DFT results

Within GGA-PBEsol, InMg3Ni2Sc4 in Amm2 is found to have an enthalpy of formation of -0.31 eV atom⁻¹. fergusonite LuNbO4 in C2/c was studied in optPBE-vdW, where its average volume per atom equals 12.2 Å3/atom. HfNTa2 in P4/nmm was studied in PET-OMat-S (machine-learned potential), where its lowest zone-center optical phonon frequency (negative if imaginary) equals 73.64 cm⁻¹. CdPb2Se3 in P-3m1 was studied in vdW-DF-C09, where its C33 equals 78.63 GPa, its C44 equals 35.65 GPa, its νH equals 0.311, its longitudinal sound speed in the polycrystalline material equals 3.414 km s⁻¹, its polycrystalline shear wave velocity equals 1.789 km s⁻¹ and its elastic-constant Debye temperature TD equals 199.1 K. Within HSE, As2Ga6P3Sb in P3m1 is found to have a calculated bandgap energy of 0.31 eV. Ca3SrZn2 in P4mm was studied in PET-MAD-S 1.6 (machine-learned potential), where its C44 equals 17.20 GPa, its νH equals 0.206, its longitudinal sound speed in the polycrystalline material equals 3.966 km s⁻¹, its polycrystalline shear wave velocity equals 2.413 km s⁻¹ and its elastic-constant Debye temperature TD equals 250.0 K. Co4FeGe3 in P4/mmm was studied in LDA (remark: doubtful: it includes the strain energy of another functional's geometry), where its enthalpy of formation equals -0.07 eV atom⁻¹. GaSnSb in P-3m1 (-1.5% uniaxial strain along [1-100]) was studied in LAK, where its density of states within about 0.2 eV of the Fermi energy equals 0.011 states/eV per atom. V3Cr in Fm-3m was studied in PET-OMAD-S (machine-learned potential) (remark: without LO-TO splitting), where its ω_max(Γ) equals 303 cm⁻¹. KMg2NaP2 in P4mm was studied in GGA-PBEsol, where its average volume per atom equals 22.9 Å3/atom. Within r²SCAN, BaHfNa2SSe3 in Cm is found to have a lowest zone-center optical phonon frequency (negative if imaginary) of 53.95 cm⁻¹, a one-third of the trace of the high-frequency dielectric tensor of 4.755 and a polarization-averaged long-wavelength refractive index of 2.181. Within HSE, BaC2Co2 in I4/mmm is found to have an enthalpy of formation of 0.27 eV atom⁻¹. Within PET-OMat-S (machine-learned potential), AuCs2H6In in Cm is found to have an average volume per atom of 23.5 Å3/atom. LaPdSi in P-6m2 (+1.2% uniaxial strain along [1-100]) was studied in PET-MAD-S 1.6 (machine-learned potential) (remark: without LO-TO splitting), where its ω_max(Γ) equals 271 cm⁻¹. Within HSE06+D3, F4Ir4S3Se in R3m is found to have a calculated bandgap energy of 2.50 eV. BaO8TiV2 in P-3m1 was studied in PET-OMAD-S (machine-learned potential), where its bulk modulus equals 73 GPa. CSi3 in P31m was studied in GFN1-xTB (tight binding), where its enthalpy of mixing ΔH_mix with respect to pure P63/mmc silicon and P63/mmc carbon equals 123.7 meV atom⁻¹. TiGeO4 in I-4m2 (-1% biaxial strain in the (001) plane) was studied in r²SCAN, where its average volume per atom equals 10.9 Å3/atom. Within HSE, LiAgGa2Te4 in I-4 (+3.6% uniaxial strain along [110]) is found to have an average volume per atom of 30.8 Å3/atom. Pb5Se4Te in R-3m (at 6 GPa) was studied in HSE, where its calculated bandgap energy equals 0.47 eV. Within PET-OMat-S (machine-learned potential), Cu4In2ScTi in P4/mmm is found to have a C44 of 73.09 GPa, a νH of 0.308, a longitudinal sound speed in the polycrystalline material of 4.657 km s⁻¹, a polycrystalline shear wave velocity of 2.453 km s⁻¹ and an elastic-constant Debye temperature TD of 325.2 K. AlBInP3 in Pmn21 was studied in r2SCAN+D3(BJ)-ATM, where its calculated bandgap energy equals 0.75 eV. Ag2AsNi3 in R-3m was studied in r²SCAN, where its crystal density equals 9.587 g/cm3, its ⟨dNN⟩ equals 2.471 angstrom, its length of lattice vector a equals 5.035 angstrom, its length of lattice vector c equals 11.05 angstrom and its mean distance between the silver site and the 16 closest atoms equals 2.883 angstrom. NiP3Si2 in Imm2 (+3% uniaxial strain along [100], other dimensions held) was studied in r²SCAN, where its lowest zone-center optical phonon frequency (negative if imaginary) equals 142.5 cm⁻¹.